- S diffusion along the coincidence interface of Cu(111) with Ta-terminated WC-type TaN(0001), matched at 4:3 surface cells, rotated by 30°, TaN strained by -0.6% and -0.6%: DFT-PBEsol (remark: the same calculation in r2SCAN missed its lab check; an idealized interface) relative energy of substitutional S, referenced to the most stable S state there 0.00 eV, energy of the S_Cu–v_Cu pair above the most favourable S configuration there 0.10 eV
- one F atom on free-standing graphene with a single C vacancy whose 3 rim atoms are replaced by N: r²SCAN+rVV10 (remark: barely checked against measurements) binding energy Eb at the lowest-energy site (with respect to the isolated atom, positive for binding) 2.51 eV, ΔE relative to ½ F2, deepest site -1.67 eV, change in adsorption energy from the pristine sheet to the deepest site, negative if more strongly bound -1.00 eV